Task: estimate the rev-vdW-DF2 result for the band of the O-H stretch of OH bonded to Ga and Mo (one mode per cell) at the reacting site before the step O-MoO2Cl* + H2O → O-MoO2(OH)* + HCl (earlier: MoO2Cl2 binds at O-H and loses Cl as HCl) on a-InGaZnO4 surface at a coverage of 6.9 OH/nm² (1.2 nm² cell) (remark: not checked against measurements; one small patch, and a learned potential made the glass).
Answer: integrated IR absorption intensity per cell, polarised along the surface normal 15 km/mol

Task: estimate the r2SCAN result for an O atom (bonded to 3 In; 3.33 Å from the defect) at an O vacancy holding two H (charge 0; as two H on metals; the missing O was bonded to 3 In and 1 Zn; nearest metals In at 1.7 Å, Zn at 2.3 Å, In at 2.4 Å, In at 2.7 Å and In at 3.6 Å) in amorphous ternary oxide containing indium and zinc in a mole ratio of 1 to 3 (remark: not checked against measurements; a learned potential made the glass; with the core hole its sign may differ).
Answer: O 1s XPS binding energy shift (initial-state approximation) referenced to the mean of all O sites in the defect-free film -0.46 eV and initial-state O 1s core-level binding energy shift relative to the same atom in the defect-free structure 0.06 eV

Task: estimate the r2SCAN result for the Sn_Hf–Si_Hf pair in monoclinic hafnium oxide (in its lowest form at each charge) (remark: not checked against measurements).
Answer: P_min (q = -2, E_F at VBM), lowest principal value of the elastic dipole tensor P_ij (P > 0 for expansion) 0.6 eV, elastic dipole P_mid (intermediate eigenvalue, positive for outward expansion of the crystal), charge -2, E_F = VBM 18.6 eV and highest principal component of the elastic dipole tensor, P_max (charge state -2, Fermi level at the valence band maximum, positive for expansion of the host) 26.8 eV

Task: estimate the harmonic transition-state theory on RPBE//rev-vdW-DF2 result for the reaction Mo(NH2)(PF3)5* → Mo(PF3)5* + NH2* on Mo/N-terminated β-Mo2N(001) (remark: further bonds break past the saddle).
Answer: log10 k_f(200 °C) in s⁻¹ 4.5, log10 k_f(300 °C) in s⁻¹ 5.9, log10 k_f(400 °C) in s⁻¹ 6.9 and log10 of the reverse rate constant in s⁻¹ at 300 °C, per site at unit coverages 4.2

Task: estimate the r2SCAN result for an O atom (bonded to 2 Ga and 1 Zn; 2.74 Å from the defect) at an O vacancy holding one H (charge +1; as H on metal; the missing O was bonded to 1 In and 2 Ga; nearest metals Ga at 1.7 Å, In at 2.7 Å, Ga at 2.9 Å, Ga at 3.0 Å and Zn at 3.1 Å) in amorphous In-Ga-Zn-O (In:Ga:Zn = 1:2:1) (remark: not checked against measurements; a learned potential made the glass; without the cell's charged background, about 0.2 eV higher per unit of positive charge; with the core hole its sign may differ).
Answer: O 1s XPS binding energy shift (initial-state approximation) referenced to the mean of all O sites in the defect-free film -0.06 eV and initial-state O 1s core-level binding energy shift relative to the same atom in the defect-free structure -0.03 eV

Q: What does PBE0-D3(BJ)//ωB97X-D3(BJ) give for the gas-phase ligand exchange Ru(acac)2(CO)2 + BH3 → RuH(acac)(CO)2 + BH2OC(CH3)(CHC(CH3)(O)) (acac: acetylacetonate) (remark: not checked against measurements)?
A: The singlet TS enthalpy at 298 K with respect to the isolated reactants (step 2 of 2) is -62.4 kJ mol⁻¹.

Task: estimate the r2SCAN ΔSCF on r2SCAN+rVV10 geometries result for an O atom (in C6H5CoO; bonded to C) of the adsorbed product of the step CoCp(CO)2 → Co(C5H5)(CO)* + CO* on adsorbate-free Cu(110) (coverage 0.93 per nm²) (remark: not checked against measurements; the product may have lower forms).
Answer: E_B(O 1s) plus adsorbate-free surface work function, minus E_B of O bonded to C in gaseous CoCp(CO)2 -3.35 eV, initial-state part of the O 1s shift (relative to O bonded to C in gaseous CoCp(CO)2, after adding the adsorbate-free surface's work function) -0.33 eV and final-state (screening) part of the O 1s shift (relative to O bonded to C in gaseous CoCp(CO)2, after adding the adsorbate-free surface's work function) -3.02 eV

Q: What does TASK give for interstitially incorporated O close to where the HfO2/SiO2 stack meets a strained Si0.5Ge0.5(001) layer pseudomorphic to Si (6.7 Å into the Si0.5Ge0.5 from interface 1, the upper (001) face of Si0.5Ge0.5 against SiO2, bonded to 2 Si at charge 0) (remark: one site in one model; shallow levels aren't counted)?
A: The equilibrium defect charge state across the full band gap of Si0.5Ge0.5 is 0.00 e.

Q: What does r2SCAN give for Al-decorated Σ3 (111)[1-10] STGB of BCC W (substituting for W, 1.44 solute atoms per nm²)?
A: The minimum Al-W internuclear distance is 2.48 Å, the Bader-analysis charge state of the aluminum solute (negative = electrons gained) is 1.55 e and the Δδ_n (normal expansion, relative to clean GB) is -0.04 Å.

Task: estimate the r2SCAN on HSE06 geometries result for the N_i–Sc_Ga pair in gallium nitride (charge +1, spin 1, about Cs symmetry, nucleus: N with 1 N at 1.26 Å, 1 Ga at 1.93 Å and 1 Sc at 2.12 Å, part of the defect and with the most spin).
Answer: C_Q(¹⁴N) -0.81 MHz and site spin magnetisation (Voronoi-cell integration) 0.833 electrons

Task: estimate the HSE06 result for the point defect Fe_Si in 3C-silicon carbide in #216 (3C polytype, charge +2, spin 1, about Td symmetry, nucleus: Si with 4 C at 1.87 to 1.92 Å, 3.11 Å from the atom with the most spin, mean of 12 alike) (remark: may be spin-contaminated; the isotropic part lacks core polarization).
Answer: isotropic hyperfine constant a(²⁹Si) -14.1 MHz and ²⁹Si anisotropic hyperfine parameter b (with A∥ = a + 2b) -1.20 MHz

Task: estimate the ωB97M-V/C-PCM//B3LYP-D4 result for the aqueous cleavage of the Hf-O bond of Hf(OH)3-OTi(OH)3 (a cluster model of doped or mixed HfO2) by F⁻ (3 further explicit waters, etchant at 1 mol/L, a path on which the metal first binds the new group) (remark: this method missed its lab check; includes the metal's uptake of water; the metal may hold too few waters; forms with a further bridge, which can be much lower, were left out).
Answer: relative Gibbs energy of TS1 (Hf-F formation, 25 °C, separated reactants taken as zero) -53.7 kJ mol⁻¹, free energy at 25 °C of the intermediate with the bond unbroken and a new non-aqua ligand on the metal centre, relative to the isolated reactants -123.6 kJ mol⁻¹ and free energy of the second transition state (Hf–O bond breaking) relative to the isolated reactants at 25 °C -57.6 kJ mol⁻¹

Q: What does HSE06 ΔSCF on r2SCAN geometries give for a random atom in amorphous In-Ga-Zn-O (In:Ga:Zn = 3:2:1) (defect-free) (remark: not checked against measurements; a learned potential made the glass)?
A: The average In 3d chemical shift from the mean indium binding energy in the defect-free film (16 sites) is 0.05 eV, the E_b(In 3d, lowest of 16 sites) − E_b(In 3d, defect-free film mean) is -0.52 eV, the highest In 3d core-level shift among 16 sites, relative to the mean In 3d binding energy of the defect-free film is 0.49 eV, the In 3d ΔBE spread (1σ over 16 sites) is 0.25 eV, the avg. ΔBE(In 3d) (7 sites bonded to 5 O, vs. mean In BE of the defect-free film) is 0.17 eV and the avg. ΔBE(In 3d) (8 sites bonded to 6 O, vs. mean In BE of the defect-free film) is -0.08 eV.

Q: What does binary-encounter-Bethe (BEB) theory on G0W0 levels//ωB97X-D3(BJ) give for gaseous MoF2Cl4 (name: tetrachlorodifluoromolybdenum) (remark: not checked against measurements)?
A: The peak electron-impact total ionization cross section (TICS) is 20.0 Å² and the energy of the electron-impact ionisation cross-section maximum is 78 eV.

Q: What does r2SCAN+rVV10 with HSE06 band edges give for vanadium (V, which isn't a vacancy) on Ge's site in alpha-GeSe in Pnma (remark: a further charge may be stable; a charge may not be stable; this method missed its lab check)?
A: The lowest stable charge state is -2 e.

Task: estimate the r2SCAN result for Ru at the coincidence interface of Ir(111) with N-terminated WC-type TaN(0001) (one solute atom per 1.02 nm², matched at 16:13 surface cells, rotated by 13.9°, TaN strained by 2.7% and 2.7%) (remark: not checked against measurements; an idealized interface, with no sites tried inside the TaN).
Answer: segregation energy at the most stable site, relative to a substitutional site in bulk Ir (negative = favorable segregation) -0.10 eV

Task: estimate the rev-vdW-DF2 on r2SCAN+rVV10 geometries result for the reaction B-O + H2S → B-SH + H-O of one molecule with one B-O bond in borophosphosilicate glass with three B and two P to 14 Si (modelled as Si28B6P4O75) (at one 1.36 Å bond picked as typical, with the attacked B bonded to 3 O, and the leaving O to 1 B and 1 Si at an angle of 137° to the bond) (remark: the same calculation in r2SCAN+rVV10 missed its lab check on reaction energies; the glass is a bond-switching model; the attacked bond doesn't fully break).
Answer: reaction energy ΔE referenced to the isolated molecule and the bare glass, negative if favorable 1.05 eV

Q: What does r2SCAN give for Y diffusion by exchange with a vacancy in tetragonal copper dialuminide in #140 (on Al's site, paired with a vacancy of Al)?
A: The local magnetic moment on Y in the most stable configuration is 0 μB, the ground-state relaxation volume is 1.1 Å^3, the d_min(Y-Al) in the lowest-energy configuration is 2.93 Å and the d_min(Y-Cu) in the lowest-energy configuration is 3.19 Å.

Task: estimate the rev-vdW-DF2 result for H2O* dissociation to OH* + H* on Cl/Mo(110) with 8.9 Cl atoms/nm² (1.12 nm² cell) (remark: this method missed its lab check on clean surfaces' barriers; the layer rearranges into a higher form than its reference, and a lower one may exist; the barrier may be too high, as the path starts above the reactants' lowest state).
Answer: activation barrier for the back reaction starting from separately adsorbed products 1.74 eV

Q: What does LAK on r2SCAN geometries give for an O atom (bonded to 3 Ga; 3.14 Å from the defect) at interstitial H (charge -1; as a hydroxyl; nearest metals Ga at 2.2 Å, Ga at 2.3 Å, Ga at 2.3 Å, Ga at 2.6 Å and Ga at 2.7 Å) in amorphous ternary oxide containing indium and gallium in a mole ratio of 1 to 5 (remark: such values missed their lab check; a learned potential made the glass; metals trap two of the electrons, and in HSE06 such forms are almost never as stable as charge +1; includes a lasting rearrangement of the glass)?
A: The ¹⁷O QCC (C_Q) is 5.33 MHz.

Q: What does HSE06 on r2SCAN+rVV10 geometries give for wurtzite AlN:Mg,Hf (12.5 cation% Mg, 12.5 cation% Hf, substituted only in every second basal plane) (stress-free, Al36Mg6Hf6N48 cell) (remark: this method missed its lab check)?
A: The calculated energy band gap (counting any defect levels) is 3.68 eV.

Q: What does harmonic transition-state theory on optB88-vdW//rev-vdW-DF2 give for the reaction Ru(C6H6)(chd)* → Ru(cyclo[CH2CHCHCHCHCH])(C6H6)* + H* on Al-terminated RuAl(100) precovered with 22.3 Ru per nm² (1.61 nm² cell, chd: 1,3-cyclohexadiene) (remark: the same calculation in rev-vdW-DF2 missed its lab check on clean surfaces' barriers; the barrier may be far too high, as the path may not begin at the reactant's lowest pose; the saddle has no imaginary mode on a rigid slab; the program warned about an electronic state; the search may have missed a lower arrangement of the layer; DFT didn't follow the whole path; may be too fast, as any rise to the separated fragments isn't counted)?
A: The log10 of the reaction probability per gas-surface collision at 300 °C is 0.0.

Q: What does r2SCAN give for dissolved Hf in WSi2 in I4/mmm (rich limits set by the pure elements or spontaneous vacancies, ignoring other compounds) (remark: this method missed its lab check; may not be converged with the cell's size; this route is in doubt)?
A: The equilibrium activation energy for diffusion by the W vacancy mechanism, relative to its most stable site (W-rich limit) is 10.15 eV and the Si-rich equilibrium activation enthalpy of diffusion via V_W, with its most stable site as the zero of energy is 9.21 eV.

Task: estimate the ωB97X-D3(BJ) result for the gas-phase reaction Ru(cyclo[CHCHCHCHN])(EtCp) + Si(NH2)4 → Ru(cyclo[CHCHCHCHN])(NH2) + Si(NH2)3(cyclo[C(CH2CH3)CHCHCHCH]) (second reactant: a molecular model of an amino group; surface modeled: silicon nitride).
Answer: singlet TS entropy with respect to the isolated reactants (step 1 of 2, 298 K, 1 bar) -202.5 J/(mol K) and ΔZPVE (TS minus isolated reactants, singlet PES, step 1 of 2) 5.9 kJ mol⁻¹

Q: What does harmonic transition-state theory on r2SCAN+rVV10//rev-vdW-DF2 give for the reaction N2O* → N2* + O* on Ru(0001) precovered with 1.3 dmpd per nm² (1.59 nm² cell, dmpd: 2,4-dimethylpentadienyl) (remark: the same calculation in rev-vdW-DF2 missed its lab check on clean surfaces' barriers)?
A: The log10 k_f(200 °C) in s⁻¹ is 11.4, the log10 k_f(300 °C) in s⁻¹ is 11.8, the log10 k_f(400 °C) in s⁻¹ is 12.0, the log10 of the reverse rate constant in s⁻¹ at 300 °C, per site at unit coverages is -13.1 and the log10(reaction probability per collision from the gas) at 300 °C, site blocking by the layer ignored is 0.0.

Task: estimate the harmonic transition-state theory on r2SCAN+rVV10//rev-vdW-DF2 result for the dissociation of SiH3CH3* into CH3* and SiH3* on the Si-terminated TaSi2(10-12) slab precovered by N(CH3)2 at 3.9 per nm² (1.53 nm² cell) (remark: the same calculation in rev-vdW-DF2 missed its lab check on clean surfaces' barriers; an adsorbed state may be short-lived; the layer rearranges into a higher form than its reference, and a lower one may exist; only an estimate, as no saddle converged).
Answer: log10 k_f(200 °C) in s⁻¹ -12.8, log10 k_f(300 °C) in s⁻¹ -8.8 and log10 k_f(400 °C) in s⁻¹ -5.9

Q: What does r2SCAN+rVV10 on rescaled rev-vdW-DF2 geometries give for Ge in place of one Si atom 5.1 Å below the Si/Ti-terminated Ti5Si3(0001) surface (remark: the same calculation in rev-vdW-DF2 missed its lab check on pure metals; the slab may have a lower magnetic state; run without spin, though it may be magnetic)?
A: The E_sub (Ge replacing Si, solid Ge and Si as references) is 0.11 eV.

Q: What does LAK on r2SCAN geometries give for a Ga atom (neighbours O at 1.81, 1.82 and 1.82 Å; H at 1.74 Å; nearest metal Ga at 3.03 Å; 1.74 Å from the defect) at an O vacancy holding one H (charge +1; as H on metal; the missing O was bonded to 2 Ga and 1 Zn; nearest metals Ga at 1.9 Å, Ga at 2.0 Å, Zn at 2.6 Å, Zn at 3.0 Å and Zn at 3.4 Å) in amorphous ternary oxide containing gallium and zinc in a mole ratio of 1 to 5 (remark: such values missed their lab check; a learned potential made the glass)?
A: The nuclear quadrupole coupling constant C_Q of ⁷¹Ga is 29.0 MHz and the EFG tensor asymmetry is 0.50.

Q: What does r2SCAN give for heavily phosphorus-doped ZnTe (F-43m, 1.1×10²¹ dopant atoms/cm³ on 6.25% of the tellurium sites) (periodic array of neutral dopants, at the undoped r2SCAN+rVV10 lattice, no spin-orbit coupling) (remark: not checked against measurements)?
A: The ΔE_V on doping (host-core aligned) is 0.071 eV, the VBM spectral weight is 97 %, the P share of the VB edge is 5.1 %, the doping-induced conduction band edge shift (aligned at the host cores) is 0.017 eV, the conduction-band-edge spectral weight after doping is 99 % and the projection of the CBM state onto P is 3.6 %.

Task: estimate the HSE06//r2SCAN+rVV10 result for initially bare anatase TiO2(001) carrying 7.0 substitutional S per nm² on O sites (1.28 nm² cell) (remark: the starting surface has a lower form).
Answer: modification-induced vacuum level shift, measured against the potential deep inside the slab 1.49 eV

Q: What does r2SCAN give for an H atom (neighbours Ga at 1.57 Å (which has 3 O); nearest O at 2.39 and 2.50 Å) at interstitial H (charge -1; as H on metal; nearest metals Ga at 1.6 Å, Ga at 2.2 Å, Ga at 2.6 Å, In at 2.8 Å and Ga at 3.1 Å) in amorphous ternary oxide containing indium and gallium in a mole ratio of 1 to 2 (remark: such values missed their lab check, which had only other elements; a learned potential made the glass; usually not the lowest form at this charge)?
A: The ²H quadrupole coupling C_Q (eQV_zz/h) is 0.075 MHz and the EFG tensor asymmetry is 0.20.

Q: What does r2SCAN+rVV10 give for the reaction H(g) + SiH2Cl* → SiH2* + HCl(g) (abstraction by a radical) at a surface C atom on otherwise H-terminated diamond (110) surface (a neighbouring C bears H, 1.07 nm² cell) (remark: this method missed its lab check on barriers)?
A: The E_a (relative to the adsorbed state) is 0.36 eV, the relative energy of the transition state (zero = separated reactants) is 0.26 eV, the reverse reaction barrier relative to the adsorbed product state is 0.48 eV and the energetic span δE, max(E_j − E_i) with state j after state i, desorption included is 0.36 eV.